DFT results

Fe(CO)3⁻ + C2H4⁺ ion-pair channel of gas-phase Fe(C2H4)(CO)3 under electron impact | ωB97M-V//ωB97X-D3(BJ) (remark: not checked against measurements; a ground state's spin is unsure) | 0 K thermochemical limit for the reaction 10.00 eV